Simulation summary

O impurity at the Sigma 3 (112) symmetric tilt boundary about [1-10] in bcc Ta, one solute atom per 0.80 nm² by r2SCAN (remark: this method missed its lab check) => ΔE_seg for the lowest-energy segregation site, bulk Ta interstitial reference (negative = attractive) -0.32 eV